Computed values

Calculations on an ordered monolayer of the thiol C12H23F3S (R-SH → RS* + ½ H2, R = 12,12,12-trifluorododecyl) on bare Ta(110) (4.35 molecules per nm², 1 per cell) with rev-vdW-DF2 (remark: not checked against measurements) yield a reaction energy per molecule (from the uncoated surface and the gas, negative if favourable) of -3.76 eV, a reaction energy per area (from the uncoated surface and the gas, negative if favourable) of -16.3 eV/nm² and a work function of the uncoated surface of 4.98 eV.
With rev-vdW-DF2, we obtain for the reaction RhCl3* → RhCl2* + Cl* on Rh(111) precovered with 23.8 B per nm² (1.01 nm² cell) (remark: the layer has a lower arrangement that the search missed; the saddle has no imaginary mode on a rigid slab; the surface itself rearranges; counts from the reactant's rearranged layer; the saddle is mainly another motion than the bond's breaking) a Rh-Cl distance in the transition state (breaking bond) of 2.82 Å, a net Bader charge on the adsorbate in the transition state of -1.69 e and a zero-point correction to the forward barrier of 0.00 eV.
Calculations on atomic Si adsorbed on Pt(111) with RPBE//rev-vdW-DF2 (remark: the same calculation in rev-vdW-DF2 missed its lab check) yield a formation energy (against SiH4(g) and H2(g)) of -1.42 eV.
Calculations on the gas-phase reaction NbF5(NCMe) → NbF5 + MeCN (NCMe: acetonitrile) with a collision-limit estimate on CCSD(T)//PBE0-D3(BJ) (remark: not checked against measurements) yield a log10 of an upper bound on the high-pressure rate constant in s⁻¹ (200 °C) of 7.7, a log10 of an upper bound on the high-pressure rate constant in s⁻¹ (300 °C) of 9.4 and a log10 of an upper bound on the high-pressure rate constant in s⁻¹ (400 °C) of 10.5.
With RPBE, we obtain for a cluster of 4 zinc atoms on the tungsten (110) surface with half a monolayer of oxygen ordered (2×1) in threefold hollow sites (lowest-energy structure found, unreacted with the surface) (remark: the same calculation in r2SCAN+rVV10 missed its lab check; a larger cell may hold a lower, longer shape; a cluster changed between flat and heaped in this method; the flat form isn't level) a binding energy per atom against isolated adatoms (positive if bound) of 0.14 eV, an energy to detach one atom as an isolated adatom of 0.02 eV, an energy per atom relative to the bulk metal of 0.24 eV, a binding energy per atom against free atoms (positive if bound) of 0.50 eV and an energy to split into adsorbed clusters of 2 and 2 atoms of 0.11 eV.
Calculations on the reaction La(PEt3)2* + 3 Cl* → La vacancy + LaCl3(PEt3)2(g) at a top La atom (originally bonded to 8 Cl) on (101̄0)-oriented LaCl₃ surface (1.96 nm² surface cell) with r2SCAN+rVV10 (remark: not checked against measurements; a state may be metastable) yield a desorption energy of the etch product of 4.26 eV.
With GGA-PBEsol, we obtain for the band of the O-H stretch of OH bonded to Si (3 modes per cell) at the reacting site after the step O-H* + SiMe3(NMe2) → O-SiMe3* + HNMe2 on OH-modified Si(111) with one Si–OH bond at every surface Si atom (cell area 1.2 nm²) (remark: an idealized termination; the product may have lower forms) a mean length of the stretching bonds of 0.977 Å.
Calculations on the band of the O-H stretch of hydrogen-bonded OH bonded to Si (the higher in wavenumber of 2 such; one mode per cell) at the reacting site before the step (O)2Hf(NEtMe)2* + H2O → (O)2Hf(NEtMe)(OH)* + HNEtMe (earlier: Hf(NEtMe)4 binds at O-H and loses NEtMe as HNEtMe, then the grafted group loses NEtMe as HNEtMe to another O-H) on amorphous SiO₂ with 4.1 OH/nm² (cell area 1.5 nm²) with r2SCAN+rVV10 (remark: not checked against measurements; one small patch, and a learned potential made the glass) yield an infrared intensity (per cell, field normal to the surface) of 2.2 km/mol.
Calculations on [Hf(C₆H₄O₂)₂(H₂O)₃] (solvent: water) (distorted pentagonal bipyramidal, singlet, ligand bound by 4 phenolic O; ligand, in any protonation state: catecholate) with B3LYP-D4/C-PCM with no outer waters yield a shortest bond length from Hf to the ligand's phenolic O of 2.058 Å, a longest bond length from Hf to the ligand's phenolic O of 2.160 Å, a shortest bond length from Hf to water of 2.270 Å and a longest bond length from Hf to water of 2.291 Å.
With LDA on PBEsol geometries, we obtain for randomly distributed Ru_Hf substitutional defects in HfN (hafnium nitride) (space group Fm3̄m, #225) (6% of Hf sites, equivalent to 2.9 per 100 total lattice sites) (remark: many defects may have changed form on relaxing) a density of states at the Fermi level of 0.30 states/(eV atom).
Calculations on the reaction MoO2(acac)2* → MoO2(CH3C(O)CHC(CH2)O)(acac)* + H* on Mo(321) (acac: acetylacetonate) with harmonic transition-state theory on rev-vdW-DF2 (remark: this method missed its lab check on barriers; the barrier may be far too high, as the path may not begin at the reactant's lowest pose) yield a log10 of the forward rate constant in s⁻¹ (200 °C) of 7.7, a log10 of the forward rate constant in s⁻¹ (300 °C) of 8.6 and a log10 of the forward rate constant in s⁻¹ (400 °C) of 9.3.
With HSE06-D3(BJ) on r2SCAN+rVV10 geometries, we obtain for a lone O₂ molecule on free-standing graphene with a one-ring nanopore of six missing atoms (remark: r2SCAN+rVV10 missed its lab check on the few such cases measured; the molecule can also react with the sheet) an adsorption energy (in its physisorption well, negative if bound) of -0.095 eV.
Calculations on one Mn adatom on the Au(111) surface biaxially compressed by 1.5% with RPBE (remark: not checked against measurements) yield a hopping diffusion barrier in the easiest direction of 0.048 eV and a barrier for exchange with a surface atom of 0.304 eV.
With LAK on r2SCAN geometries, we obtain for heavily carbon-doped InN (P63mc, 6.25% of the indium replaced, 2.0×10²¹ dopant atoms/cm³) (neutral dopant array, unrelaxed cell (undoped r2SCAN lattice), site symmetry m, SOC off) (remark: the same calculation in HSE06 missed its lab check; the host is distorted throughout the cell) a rise of the absorption edge (undoped host with as many electrons in rigid bands) of 2.276 eV, an optical effective mass (undoped host with as many electrons in rigid bands) of 0.556 m_e and a unscreened plasma energy (undoped host with as many electrons in rigid bands) of 2.23 eV.
With r2SCAN+rVV10, we obtain for a free-standing α-Al₂O₃(0001) thin film (corundum, R3̄c, 7 cation layers) (Sc-doped, 1 Sc for Al per 78 Å² cell, dopants in the second cation plane, bare, 2 × 2 lateral supercell, indexing cell 4.8 × 4.8 × 13.0 Å) (remark: not checked against measurements) a mean change on doping in the bond vectors of cation layer 1 (counted from the face near the dopants) of 0.06 Å, a mean change on doping in the bond vectors of cation layer 2 (counted from the face near the dopants) of 0.04 Å, a mean change on doping in the bond vectors of cation layer 3 (counted from the face near the dopants) of 0.02 Å, a mean change on doping in the bond vectors of cation layer 4 (counted from the face near the dopants) of 0.01 Å, a mean change on doping in the bond vectors of cation layer 5 (counted from the face near the dopants) of 0.00 Å and a mean change on doping in the bond vectors of cation layer 6 (counted from the face near the dopants) of 0.00 Å.
With DD-r2SCAN + one-dimensional multiphonon theory with HSE06 coupling, we obtain for N on the O site neighboring a H interstitial (N_O–Hᵢ) in β-Ga₂O₃ (3-fold Ga-coordinated O site, mean distance 1.87 Å, total magnetic moment 1 μB for q = +1 and 0 μB for q = 0, metastable configuration for q = +1) (remark: one charge is never the lowest (negative U); the host also self-traps holes; from an extrapolated curve; other routes probably dominate; such values missed their lab check badly, and real capture can be far faster) a direct multiphonon capture cross-section at 300 K (hole capture at charge 0) of 6.3e-16 cm².